formula; symmetry; system; method; result
Al1 O4 P1; Cc; -; DD-RSH-CAM; computed DD-RSH-CAM direct–fundamental gap difference Eg,dir − Eg 0.34 eV
TiV2C; P4/nmm; (112) surface; r2SCAN meta-GGA; work function Φ 3.76 eV